Formula; Space group; Case; Functional; Remark; Isotropic ⁶⁹Ga hyperfine coupling a [MHz]; Axial ⁶⁹Ga hyperfine coupling b (A∥ = a + 2b) [MHz]
wurtzite gallium mononitride; P63mc, hexagonal; point defect V_N, charge +2, spin 1/2, about C3v symmetry, nucleus: Ga with 4 N at 1.93 to 2.00 Å, 5.3 Å from the atom with the most spin, mean of 3 alike; DD-PBE0 on HSE06 geometries; "this charge is never the stable one; rough, as it's sensitive to the k-mesh; the isotropic part lacks core polarization"; 19.2; 1.24
indium gallium zinc oxide; P2/m, monoclinic; Zn_Ga-Al_Ga complex, Ga and Zn ordered in rows, charge 0, spin 1/2, about Cs symmetry, nucleus: Ga with 5 O at 1.88 to 2.19 Å, 4.06 Å from the atom with the most spin, mean of 2 alike; DD-PBE0 on HSE06 geometries; the isotropic part lacks core polarization; -4.05; 0.26
β-gallium sesquioxide; -; point defect As_O, charge 0, spin 1/2, on the O site with 3 Ga at a mean 1.91 Å, about Cs symmetry, nucleus: Ga with 3 O at 1.83 to 1.84 Å and 1 As at 2.26 Å, 2.26 Å from the atom with the most spin; r2SCAN on HSE06 geometries; "this charge is never the stable one; the isotropic part lacks core polarization; in a test radical the isotropic part was over 25% off the all-electron value"; -61.6; 3.59